Relaxed structures from a DFT study of the reaction O-AlMe(OiPr)* + H2O → O-Al(OH)(OiPr)* + CH4 (co-reactant's ligand exchange; following O-H* + AlMe2(OiPr) → O-AlMe(OiPr)* + CH4; the grafted Al is bonded to two O of the surface) on hydroxylated monoclinic ZrO2(-111), with 4.5 bridging OH per nm²

They can include metastable forms, forms that only their symmetry keeps from distorting, and reference structures, such as a clean host or a free molecule. Many lattices were held, and may come from another functional. Learned potentials proposed many of the starting structures, and made any amorphous part.

A slab (1 Al, 4 C, 23 H, 80 O and 36 Zr atoms), relaxed in r2SCAN+rVV10 with the first 45 atoms held:
144
Lattice="11.9703 0 0 -4.9808 11.1149 0 0 0 27.5" pbc="T T F"
H 0.136 2.003 6.001
H 6.455 5.707 6.001
H 0.808 9.414 6
H 7.439 2.71 6.131
H 1.79 6.416 6.131
H -3.862 10.115 6.135
O -0.314 2.757 6.399
O 6.005 6.461 6.4
O 0.357 10.167 6.4
O 7.946 3.331 6.665
O 2.297 7.037 6.664
O -3.355 10.739 6.665
O 10.665 0.424 7.316
O 5.014 4.129 7.315
O -0.636 7.834 7.316
O 4.15 0.677 7.63
O 8.146 0.699 7.563
Zr 9.684 2.355 7.648
O -1.501 4.382 7.631
O 2.496 4.404 7.561
Zr 4.033 6.059 7.648
O -3.154 8.109 7.562
O 4.819 8.087 7.63
Zr -1.617 9.764 7.648
Zr 3.741 2.632 8.046
Zr -1.91 6.337 8.046
Zr 4.411 10.042 8.046
Zr 6.226 0.108 8.101
Zr 0.575 3.813 8.1
Zr 6.894 7.518 8.101
O 1.75 2.014 8.175
O 8.07 5.719 8.178
O 2.42 9.424 8.178
Zr 0.501 0.4 8.405
Zr 6.821 4.106 8.405
Zr 1.17 7.811 8.405
O 5.89 2.14 8.743
O 0.24 5.845 8.743
O 6.559 9.55 8.743
O -0.659 2.231 9.026
O 5.661 5.936 9.027
O 0.01 9.641 9.027
O 8.57 3.07 9.241
O 2.919 6.775 9.241
O -2.731 10.48 9.24
O 3.786 2.986 10.004
O -1.848 6.72 9.989
O 4.462 10.43 9.976
O 6.666 0.207 10.316
O 1.047 3.882 10.34
O 7.346 7.586 10.302
O 0.249 0.323 10.541
O 6.563 4.021 10.546
O 0.91 7.718 10.546
Zr -0.083 5.73 10.848
Zr 6.231 9.439 10.837
Zr 5.545 2.037 10.862
O -1.394 4.17 11.023
O 4.917 7.876 11.037
O 4.242 0.455 11.089
Zr -0.275 2.33 11.179
Zr 6.038 6.037 11.166
Zr 2.969 7.256 11.248
Zr 0.396 9.747 11.164
Zr 8.623 3.562 11.252
Zr -2.691 10.932 11.297
O 9.736 1.745 11.401
O 4.078 5.425 11.398
O -1.55 9.131 11.439
Zr 8.422 0.175 11.562
Zr 2.789 3.841 11.626
Zr -2.882 7.576 11.578
O 8.116 5.585 11.883
O 2.451 9.295 11.851
O 1.785 1.819 11.951
O -4.012 9.394 12.05
O 7.305 2.008 12.112
O 1.657 5.692 12.124
O -1.098 6.598 12.442
O 5.221 10.372 12.403
O 4.553 2.896 12.476
O -0.236 2.781 13.209
O 6.104 6.472 13.18
O 0.441 10.181 13.211
O 8.993 3.671 13.395
O 3.311 7.395 13.381
O -2.38 10.972 13.591
O 8.088 0.047 13.661
O 2.404 3.721 13.725
O -3.156 7.48 13.692
Zr 7.834 5.489 14.011
Zr 2.19 9.184 14.007
Zr 1.499 1.745 14.082
Zr 7.793 2.099 14.312
O 6.606 3.888 14.302
Zr 2.089 5.773 14.304
O 0.932 7.564 14.294
Zr -1.046 6.939 14.385
Zr 5.205 10.658 14.354
O 0.231 0.146 14.53
Zr 4.59 3.288 14.457
O 6.319 8.816 14.5
Zr -3.691 9.404 14.461
O 4.155 5.262 14.628
Zr 4.919 7.267 14.73
O 5.856 1.486 14.814
O 9.809 1.517 14.791
Zr -1.357 3.556 14.794
O 0.139 5.176 14.788
Zr -0.545 11.056 14.803
O 3.324 1.757 15.12
O -2.349 5.483 15.129
O -1.404 8.923 15.097
O 3.94 9.191 15.163
O 1.179 9.985 15.72
O 0.337 2.594 15.802
O 6.646 6.285 15.794
O 8.693 3.146 16.044
O 3.028 6.775 16.04
H 0.06 1.815 16.302
H 7.163 6.935 16.3
H 8.265 3.91 16.449
O -3.626 9.131 16.415
H 1.664 10.444 16.411
H 5.773 4.673 16.511
H 2.574 7.518 16.457
O 5.2 3.907 16.741
Al -1.933 9.08 16.819
O -1.277 10.759 16.873
H 4.439 4.327 17.166
H 3.185 1.528 17.469
H -1.32 6.713 17.615
H 5.635 1.307 17.662
C 3.603 0.622 17.924
C -1.188 7.729 18.014
H -0.113 7.873 18.171
C 4.993 0.917 18.457
H -3.296 10.97 18.57
H 5.437 0.006 18.87
C 2.659 0.114 18.998
H -1.661 7.719 19.003
H 4.953 1.671 19.248
H -1.907 10.341 19.489
H 2.505 0.878 19.765

A slab (1 Al, 3 C, 19 H, 80 O and 36 Zr atoms), relaxed in r2SCAN+rVV10 with the first 45 atoms held:
139
Lattice="11.9703 0 0 -4.9808 11.1149 0 0 0 27.5" pbc="T T F"
H 0.136 2.003 6.001
H 6.455 5.707 6.001
H 0.808 9.414 6
H 7.439 2.711 6.131
H 1.79 6.416 6.131
H -3.862 10.115 6.135
O -0.314 2.757 6.399
O 6.005 6.461 6.4
O 0.357 10.167 6.4
O 7.946 3.331 6.665
O 2.297 7.037 6.664
O -3.355 10.739 6.665
O 10.665 0.424 7.316
O 5.014 4.129 7.315
O -0.636 7.834 7.316
O 4.149 0.677 7.63
O 8.146 0.699 7.563
Zr 9.684 2.355 7.648
O -1.501 4.382 7.631
O 2.496 4.404 7.561
Zr 4.033 6.059 7.648
O -3.155 8.109 7.562
O 4.819 8.087 7.63
Zr -1.617 9.764 7.647
Zr 3.741 2.632 8.046
Zr -1.91 6.337 8.046
Zr 4.411 10.042 8.046
Zr 6.226 0.108 8.101
Zr 0.575 3.813 8.1
Zr 6.894 7.518 8.101
O 1.751 2.014 8.175
O 8.07 5.719 8.178
O 2.42 9.424 8.178
Zr 0.501 0.4 8.405
Zr 6.821 4.106 8.405
Zr 1.17 7.811 8.405
O 5.89 2.14 8.743
O 0.24 5.845 8.743
O 6.559 9.55 8.743
O -0.659 2.231 9.026
O 5.661 5.936 9.027
O 0.01 9.641 9.027
O 8.57 3.07 9.241
O 2.919 6.775 9.241
O -2.731 10.48 9.241
O 3.789 2.993 9.998
O -1.846 6.725 9.993
O 4.462 10.424 9.978
O 6.672 0.202 10.31
O 1.036 3.888 10.331
O 7.355 7.59 10.312
O 0.25 0.322 10.542
O 6.562 4.019 10.546
O 0.911 7.72 10.549
Zr 5.554 2.031 10.847
Zr 6.233 9.436 10.836
Zr -0.094 5.739 10.867
O -1.402 4.17 11.024
O 4.922 7.875 11.043
O 4.242 0.462 11.061
Zr -0.281 2.334 11.171
Zr 6.044 6.041 11.17
Zr 0.4 9.743 11.16
Zr 8.617 3.564 11.259
Zr 2.972 7.247 11.256
Zr -2.685 10.95 11.289
O 9.731 1.745 11.4
O 4.082 5.418 11.397
O -1.544 9.142 11.455
Zr 8.424 0.174 11.566
Zr 2.77 3.853 11.6
Zr -2.857 7.563 11.597
O 1.78 1.847 11.927
O 8.106 5.585 11.894
O 2.465 9.281 11.859
O 7.294 2.002 12.116
O 1.656 5.689 12.121
O -4.003 9.395 12.066
O 5.23 10.386 12.397
O 4.554 2.897 12.46
O -1.102 6.583 12.469
O -0.23 2.79 13.204
O 6.063 6.429 13.194
O 0.49 10.258 13.179
O 8.974 3.652 13.399
O 3.34 7.355 13.393
O -2.394 11.045 13.536
O 8.102 0.048 13.668
O 2.434 3.737 13.708
O -3.163 7.462 13.704
Zr 7.821 5.499 14.035
Zr 2.214 9.169 14.005
Zr 1.504 1.77 14.071
O 0.928 7.572 14.243
Zr 7.803 2.099 14.327
Zr 2.096 5.775 14.337
Zr 4.593 3.286 14.397
O 6.598 3.89 14.369
Zr -3.699 9.426 14.37
Zr 5.207 10.658 14.35
O 0.242 0.158 14.543
Zr -1.038 6.935 14.46
O 6.318 8.832 14.461
O 9.819 1.519 14.803
Zr -1.357 3.55 14.788
O 0.162 5.172 14.801
O 4.171 5.214 14.819
Zr 4.943 7.243 14.78
Zr -0.535 11.071 14.75
O 5.858 1.512 14.853
O -1.415 9.046 14.871
O 3.332 1.761 15.134
O -2.341 5.438 15.116
O 3.954 9.191 15.162
O 1.162 9.973 15.69
O 0.336 2.59 15.801
O 6.756 6.431 15.75
O 2.967 6.844 16.025
O 8.688 3.133 16.062
H 7.282 7.158 16.138
H 0.039 1.791 16.255
O -3.584 9.005 16.344
H 8.238 3.905 16.428
H 2.493 7.59 16.413
H 1.62 10.417 16.408
Al -1.882 8.987 16.583
O -1.091 7.449 16.864
O -1.225 10.603 16.901
H -1.423 6.731 17.406
H 2.72 1.154 17.507
H 5.168 1.596 17.585
C 3.4 0.413 17.945
C 4.659 1.109 18.422
H -3.192 10.282 18.675
H 5.345 0.383 18.871
C -2.287 10.77 19.054
H 4.422 1.87 19.17
H -1.617 10.012 19.48
H 2.399 0.329 19.861

A slab (1 Al, 3 C, 19 H, 80 O and 36 Zr atoms), relaxed in r2SCAN+rVV10 with the first 45 atoms held:
139
Lattice="11.9703 0 0 -4.9808 11.1149 0 0 0 27.5" pbc="T T F"
H 0.136 2.003 6.001
H 6.455 5.707 6.001
H 0.808 9.414 6
H 7.439 2.711 6.131
H 1.79 6.416 6.131
H -3.862 10.115 6.135
O -0.314 2.757 6.399
O 6.005 6.461 6.4
O 0.357 10.167 6.4
O 7.946 3.331 6.665
O 2.297 7.037 6.664
O -3.355 10.739 6.665
O 10.665 0.424 7.316
O 5.014 4.129 7.315
O -0.636 7.834 7.316
O 4.149 0.677 7.63
O 8.146 0.699 7.563
Zr 9.684 2.355 7.648
O -1.501 4.382 7.631
O 2.496 4.404 7.561
Zr 4.033 6.059 7.648
O -3.155 8.109 7.562
O 4.819 8.087 7.63
Zr -1.617 9.764 7.647
Zr 3.741 2.632 8.046
Zr -1.91 6.337 8.046
Zr 4.411 10.042 8.046
Zr 6.226 0.108 8.101
Zr 0.575 3.813 8.1
Zr 6.894 7.518 8.101
O 1.751 2.014 8.175
O 8.07 5.719 8.178
O 2.42 9.424 8.178
Zr 0.501 0.4 8.405
Zr 6.821 4.106 8.405
Zr 1.17 7.811 8.405
O 5.89 2.14 8.743
O 0.24 5.845 8.743
O 6.559 9.55 8.743
O -0.659 2.231 9.026
O 5.661 5.936 9.027
O 0.01 9.641 9.027
O 8.57 3.07 9.241
O 2.919 6.775 9.241
O -2.731 10.48 9.241
O 3.79 2.994 9.997
O -1.846 6.726 9.993
O 4.463 10.424 9.978
O 6.673 0.201 10.31
O 1.036 3.889 10.331
O 7.355 7.591 10.312
O 0.251 0.321 10.542
O 6.563 4.02 10.545
O 0.911 7.721 10.549
Zr 5.555 2.031 10.845
Zr 6.234 9.436 10.836
Zr -0.094 5.739 10.866
O -1.402 4.17 11.023
O 4.922 7.875 11.043
O 4.242 0.462 11.06
Zr -0.281 2.334 11.17
Zr 6.044 6.041 11.17
Zr 0.399 9.745 11.162
Zr 8.617 3.564 11.259
Zr 2.972 7.248 11.255
Zr -2.684 10.949 11.29
O 9.731 1.745 11.399
O 4.082 5.419 11.396
O -1.543 9.142 11.456
Zr 8.424 0.175 11.565
Zr 2.77 3.854 11.598
Zr -2.857 7.563 11.598
O 1.781 1.846 11.926
O 8.106 5.586 11.894
O 2.463 9.283 11.859
O 7.294 2.002 12.114
O 1.657 5.69 12.119
O -4.002 9.394 12.068
O 5.231 10.385 12.398
O 4.555 2.899 12.456
O -1.102 6.583 12.468
O -0.229 2.791 13.201
O 6.064 6.433 13.193
O 0.486 10.263 13.186
O 8.974 3.65 13.398
O 3.341 7.355 13.393
O -2.391 11.044 13.539
O 8.103 0.048 13.667
O 2.436 3.738 13.705
O -3.158 7.463 13.707
Zr 7.822 5.499 14.035
Zr 2.217 9.17 14.003
Zr 1.506 1.768 14.069
O 0.928 7.574 14.242
Zr 7.802 2.098 14.327
Zr 2.097 5.776 14.336
Zr 4.594 3.286 14.392
O 6.598 3.891 14.364
Zr -3.696 9.427 14.374
Zr 5.21 10.659 14.35
O 0.244 0.158 14.544
Zr -1.037 6.933 14.459
O 6.321 8.832 14.464
O 9.821 1.52 14.802
Zr -1.358 3.548 14.784
O 0.161 5.174 14.793
O 4.173 5.214 14.819
Zr 4.945 7.243 14.779
Zr -0.53 11.069 14.765
O 5.858 1.513 14.851
O -1.413 9.053 14.878
O 3.334 1.761 15.13
O -2.34 5.434 15.115
O 3.957 9.191 15.16
O 1.177 9.977 15.689
O 0.34 2.601 15.794
O 6.758 6.43 15.75
O 2.964 6.843 16.024
O 8.679 3.127 16.062
H 7.284 7.157 16.137
H 0.065 1.812 16.279
O -3.581 8.997 16.348
H 8.22 3.893 16.43
H 2.487 7.586 16.413
H 1.648 10.416 16.401
Al -1.881 8.97 16.586
O -1.102 7.423 16.855
O -1.193 10.554 16.959
H 2.192 1.636 17.392
H 4.712 1.923 17.422
H -1.459 6.693 17.364
H 1.468 0.135 18.02
C 3.622 0.222 18.159
C 2.254 0.88 18.178
H 5.725 0.733 18.264
C 4.75 1.228 18.265
H -1.282 10.637 19.006
H 2.083 1.369 19.142
H 4.659 1.802 19.19

A slab (1 Al, 3 C, 19 H, 80 O and 36 Zr atoms), relaxed in r2SCAN+rVV10 with the first 45 atoms held:
139
Lattice="11.9703 0 0 -4.9808 11.1149 0 0 0 27.5" pbc="T T F"
H 0.136 2.003 6.001
H 6.455 5.707 6.001
H 0.808 9.414 6
H 7.439 2.711 6.131
H 1.79 6.416 6.131
H -3.862 10.115 6.135
O -0.314 2.757 6.399
O 6.005 6.461 6.4
O 0.357 10.167 6.4
O 7.946 3.331 6.665
O 2.297 7.037 6.664
O -3.355 10.739 6.665
O 10.665 0.424 7.316
O 5.014 4.129 7.315
O -0.636 7.834 7.316
O 4.149 0.677 7.63
O 8.146 0.699 7.563
Zr 9.684 2.355 7.648
O -1.501 4.382 7.631
O 2.496 4.404 7.561
Zr 4.033 6.059 7.648
O -3.155 8.109 7.562
O 4.819 8.087 7.63
Zr -1.617 9.764 7.647
Zr 3.741 2.632 8.046
Zr -1.91 6.337 8.046
Zr 4.411 10.042 8.046
Zr 6.226 0.108 8.101
Zr 0.575 3.813 8.1
Zr 6.894 7.518 8.101
O 1.751 2.014 8.175
O 8.07 5.719 8.178
O 2.42 9.424 8.178
Zr 0.501 0.4 8.405
Zr 6.821 4.106 8.405
Zr 1.17 7.811 8.405
O 5.89 2.14 8.743
O 0.24 5.845 8.743
O 6.559 9.55 8.743
O -0.659 2.231 9.026
O 5.661 5.936 9.027
O 0.01 9.641 9.027
O 8.57 3.07 9.241
O 2.919 6.775 9.241
O -2.731 10.48 9.241
O 3.79 2.993 9.998
O -1.846 6.725 9.993
O 4.462 10.424 9.978
O 6.673 0.202 10.31
O 1.036 3.889 10.332
O 7.355 7.591 10.312
O 0.251 0.322 10.542
O 6.563 4.02 10.546
O 0.911 7.72 10.548
Zr 5.554 2.031 10.847
Zr 6.234 9.436 10.836
Zr -0.094 5.739 10.867
O -1.403 4.17 11.023
O 4.922 7.875 11.043
O 4.242 0.462 11.059
Zr -0.281 2.334 11.171
Zr 6.044 6.041 11.17
Zr 0.399 9.744 11.159
Zr 8.616 3.564 11.259
Zr 2.972 7.247 11.256
Zr -2.685 10.95 11.289
O 9.73 1.746 11.4
O 4.082 5.418 11.397
O -1.543 9.142 11.456
Zr 8.424 0.175 11.566
Zr 2.77 3.853 11.6
Zr -2.857 7.564 11.598
O 1.78 1.847 11.927
O 8.105 5.586 11.894
O 2.465 9.281 11.857
O 7.293 2.002 12.116
O 1.656 5.689 12.121
O -4.003 9.396 12.067
O 5.23 10.386 12.397
O 4.554 2.895 12.462
O -1.102 6.583 12.47
O -0.23 2.791 13.202
O 6.063 6.431 13.194
O 0.489 10.261 13.179
O 8.973 3.652 13.398
O 3.341 7.354 13.393
O -2.393 11.046 13.537
O 8.102 0.048 13.668
O 2.435 3.738 13.708
O -3.161 7.463 13.705
Zr 7.821 5.5 14.035
Zr 2.216 9.168 14.001
Zr 1.506 1.77 14.071
O 0.927 7.575 14.243
Zr 7.802 2.099 14.328
Zr 2.096 5.777 14.338
Zr 5.209 10.659 14.349
Zr 4.593 3.286 14.399
O 6.598 3.89 14.365
Zr -3.699 9.427 14.375
O 0.243 0.158 14.543
Zr -1.039 6.936 14.461
O 6.32 8.832 14.462
O 9.819 1.519 14.802
Zr -1.359 3.551 14.784
O 0.161 5.174 14.799
O 4.171 5.215 14.822
Zr 4.944 7.243 14.781
Zr -0.534 11.069 14.753
O 5.86 1.511 14.867
O -1.416 9.051 14.874
O 3.333 1.763 15.134
O -2.341 5.438 15.116
O 3.956 9.191 15.16
O 1.178 9.974 15.691
O 0.327 2.589 15.798
O 6.757 6.431 15.75
O 2.963 6.846 16.024
O 8.685 3.132 16.06
H 7.283 7.158 16.137
H 0.019 1.788 16.242
O -3.582 8.996 16.347
H 8.232 3.902 16.427
H 2.488 7.592 16.41
H 1.672 10.455 16.36
Al -1.881 8.984 16.586
O -1.093 7.442 16.86
O -1.211 10.593 16.899
H 1.935 1.385 17.397
H -1.435 6.72 17.389
H 4.34 1.235 17.759
C 3.722 0.368 18.024
C 2.298 0.83 18.263
H -3.339 11.086 18.438
H 0.351 10.423 19.005
H 2.251 1.49 19.135
C -0.657 10.781 19.227
H -1.273 9.92 19.515
H 4.373 0.341 20.085

A slab (1 Al, 3 C, 19 H, 80 O and 36 Zr atoms), relaxed in r2SCAN+rVV10 with the first 45 atoms held:
139
Lattice="11.9703 0 0 -4.9808 11.1149 0 0 0 27.5" pbc="T T F"
H 0.136 2.003 6.001
H 6.455 5.707 6.001
H 0.808 9.414 6
H 7.439 2.71 6.131
H 1.79 6.416 6.131
H -3.862 10.115 6.135
O -0.314 2.757 6.399
O 6.005 6.461 6.4
O 0.357 10.167 6.4
O 7.946 3.331 6.665
O 2.297 7.037 6.664
O -3.355 10.739 6.665
O 10.665 0.424 7.316
O 5.014 4.129 7.315
O -0.636 7.834 7.316
O 4.15 0.677 7.63
O 8.146 0.699 7.563
Zr 9.684 2.355 7.648
O -1.501 4.382 7.631
O 2.496 4.404 7.561
Zr 4.033 6.059 7.648
O -3.154 8.109 7.562
O 4.819 8.087 7.63
Zr -1.617 9.764 7.648
Zr 3.741 2.632 8.046
Zr -1.91 6.337 8.046
Zr 4.411 10.042 8.046
Zr 6.226 0.108 8.101
Zr 0.575 3.813 8.1
Zr 6.894 7.518 8.101
O 1.75 2.014 8.175
O 8.07 5.719 8.178
O 2.42 9.424 8.178
Zr 0.501 0.4 8.405
Zr 6.821 4.106 8.405
Zr 1.17 7.811 8.405
O 5.89 2.14 8.743
O 0.24 5.845 8.743
O 6.559 9.55 8.743
O -0.659 2.231 9.026
O 5.661 5.936 9.027
O 0.01 9.641 9.027
O 8.57 3.07 9.241
O 2.919 6.775 9.241
O -2.731 10.48 9.24
O 3.79 2.993 9.998
O -1.846 6.725 9.993
O 4.463 10.424 9.978
O 6.672 0.202 10.31
O 1.035 3.889 10.332
O 7.354 7.59 10.313
O 0.25 0.321 10.543
O 6.562 4.019 10.546
O 0.911 7.72 10.548
Zr 5.554 2.032 10.847
Zr 6.233 9.437 10.837
Zr -0.094 5.74 10.867
O -1.402 4.17 11.025
O 4.921 7.875 11.043
O 4.242 0.462 11.062
Zr -0.282 2.334 11.171
Zr 6.043 6.04 11.171
Zr 0.399 9.744 11.159
Zr 8.617 3.564 11.259
Zr 2.972 7.248 11.256
Zr -2.685 10.949 11.289
O 9.73 1.745 11.401
O 4.081 5.418 11.397
O -1.544 9.142 11.455
Zr 8.424 0.174 11.566
Zr 2.77 3.853 11.599
Zr -2.857 7.563 11.599
O 1.779 1.846 11.926
O 8.105 5.585 11.895
O 2.464 9.281 11.858
O 7.293 2.001 12.116
O 1.655 5.689 12.122
O -4.003 9.395 12.067
O 5.229 10.385 12.398
O 4.552 2.896 12.46
O -1.103 6.583 12.471
O -0.231 2.79 13.204
O 6.062 6.429 13.195
O 0.489 10.257 13.18
O 8.972 3.651 13.399
O 3.338 7.355 13.393
O -2.395 11.045 13.538
O 8.101 0.047 13.668
O 2.433 3.735 13.707
O -3.163 7.462 13.708
Zr 7.821 5.498 14.036
Zr 2.212 9.168 14.005
Zr 1.505 1.77 14.071
O 0.926 7.572 14.245
Zr 7.8 2.097 14.326
Zr 2.093 5.775 14.336
Zr 4.592 3.285 14.397
O 6.596 3.889 14.368
Zr -3.703 9.427 14.375
Zr 5.206 10.658 14.351
O 0.24 0.157 14.543
Zr -1.041 6.935 14.464
O 6.317 8.831 14.464
O 9.818 1.519 14.803
Zr -1.359 3.547 14.788
O 0.161 5.172 14.8
O 4.169 5.213 14.819
Zr 4.94 7.241 14.781
Zr -0.536 11.07 14.75
O 5.856 1.511 14.852
O -1.416 9.047 14.874
O 3.332 1.759 15.135
O -2.342 5.434 15.118
O 3.953 9.19 15.163
O 1.164 9.974 15.69
O 0.337 2.591 15.8
O 6.753 6.428 15.751
O 2.967 6.845 16.024
O 8.681 3.128 16.062
H 7.279 7.154 16.141
H 0.048 1.794 16.263
O -3.584 9.013 16.35
H 8.226 3.896 16.429
H 2.496 7.593 16.412
H 1.626 10.421 16.405
Al -1.882 8.99 16.587
O -1.101 7.444 16.862
O -1.217 10.603 16.906
H -1.444 6.725 17.396
H 2.736 1.16 17.503
H 5.183 1.612 17.536
C 3.424 0.427 17.942
C 4.688 1.136 18.387
H -3.155 10.308 18.716
H 5.384 0.423 18.841
H 4.456 1.91 19.124
C -2.245 10.802 19.074
H -1.57 10.052 19.503
H 2.451 0.375 19.874

A slab (1 Al, 3 C, 19 H, 80 O and 36 Zr atoms), relaxed in r2SCAN+rVV10 with the first 45 atoms held:
139
Lattice="11.9703 0 0 -4.9808 11.1149 0 0 0 27.5" pbc="T T F"
H 0.136 2.003 6.001
H 6.455 5.707 6.001
H 0.808 9.414 6
H 7.439 2.711 6.131
H 1.79 6.416 6.131
H -3.862 10.115 6.135
O -0.314 2.757 6.399
O 6.005 6.461 6.4
O 0.357 10.167 6.4
O 7.946 3.331 6.665
O 2.297 7.037 6.664
O -3.355 10.739 6.665
O 10.665 0.424 7.316
O 5.014 4.129 7.315
O -0.636 7.834 7.316
O 4.149 0.677 7.63
O 8.146 0.699 7.563
Zr 9.684 2.355 7.648
O -1.501 4.382 7.631
O 2.496 4.404 7.561
Zr 4.033 6.059 7.648
O -3.155 8.109 7.562
O 4.819 8.087 7.63
Zr -1.617 9.764 7.647
Zr 3.741 2.632 8.046
Zr -1.91 6.337 8.046
Zr 4.411 10.042 8.046
Zr 6.226 0.108 8.101
Zr 0.575 3.813 8.1
Zr 6.894 7.518 8.101
O 1.751 2.014 8.175
O 8.07 5.719 8.178
O 2.42 9.424 8.178
Zr 0.501 0.4 8.405
Zr 6.821 4.106 8.405
Zr 1.17 7.811 8.405
O 5.89 2.14 8.743
O 0.24 5.845 8.743
O 6.559 9.55 8.743
O -0.659 2.231 9.026
O 5.661 5.936 9.027
O 0.01 9.641 9.027
O 8.57 3.07 9.241
O 2.919 6.775 9.241
O -2.731 10.48 9.241
O 3.79 2.994 9.997
O -1.846 6.726 9.993
O 4.462 10.424 9.978
O 6.672 0.202 10.31
O 1.036 3.889 10.331
O 7.355 7.591 10.313
O 0.251 0.321 10.543
O 6.563 4.02 10.546
O 0.911 7.721 10.549
Zr 5.555 2.032 10.846
Zr 6.234 9.437 10.836
Zr -0.094 5.74 10.866
O -1.402 4.17 11.023
O 4.921 7.876 11.043
O 4.242 0.462 11.061
Zr -0.281 2.334 11.17
Zr 6.044 6.041 11.169
Zr 0.398 9.746 11.162
Zr 8.617 3.565 11.258
Zr 2.971 7.249 11.256
Zr -2.685 10.949 11.29
O 9.731 1.746 11.399
O 4.081 5.419 11.397
O -1.543 9.142 11.456
Zr 8.424 0.175 11.565
Zr 2.77 3.854 11.598
Zr -2.857 7.563 11.598
O 1.781 1.846 11.926
O 8.105 5.586 11.894
O 2.462 9.283 11.86
O 7.294 2.002 12.114
O 1.656 5.69 12.119
O -4.003 9.395 12.068
O 5.23 10.387 12.397
O 4.555 2.899 12.457
O -1.103 6.582 12.468
O -0.23 2.79 13.201
O 6.063 6.431 13.193
O 0.484 10.264 13.187
O 8.972 3.651 13.397
O 3.34 7.355 13.392
O -2.393 11.044 13.54
O 8.102 0.048 13.668
O 2.435 3.737 13.706
O -3.159 7.463 13.707
Zr 7.822 5.499 14.035
Zr 2.216 9.169 14.004
Zr 1.506 1.768 14.069
O 0.926 7.575 14.241
Zr 7.8 2.098 14.326
Zr 2.095 5.776 14.336
Zr 4.593 3.286 14.393
O 6.597 3.891 14.365
Zr -3.699 9.427 14.375
Zr 5.209 10.659 14.35
O 0.243 0.157 14.546
Zr -1.038 6.934 14.46
O 6.32 8.832 14.461
O 9.82 1.52 14.801
Zr -1.359 3.547 14.784
O 0.161 5.174 14.794
O 4.171 5.214 14.819
Zr 4.944 7.243 14.779
Zr -0.531 11.068 14.767
O 5.858 1.511 14.852
O -1.415 9.053 14.881
O 3.334 1.76 15.131
O -2.341 5.434 15.115
O 3.956 9.191 15.161
O 6.757 6.431 15.75
O 1.176 9.976 15.692
O 0.339 2.6 15.794
O 2.961 6.844 16.024
O 8.68 3.127 16.06
H 7.282 7.159 16.137
H 0.064 1.812 16.278
O -3.585 8.993 16.348
H 8.221 3.892 16.431
H 2.484 7.587 16.414
H 1.654 10.424 16.395
Al -1.884 8.968 16.589
O -1.105 7.42 16.855
O -1.2 10.552 16.965
H 2.185 1.636 17.386
H 4.708 1.914 17.424
H -1.464 6.69 17.363
H 1.456 0.136 18.009
C 3.609 0.222 18.163
C 2.241 0.881 18.173
H 5.711 0.728 18.286
C 4.738 1.226 18.274
H -1.302 10.638 19.011
H 2.064 1.371 19.135
H 4.64 1.81 19.192
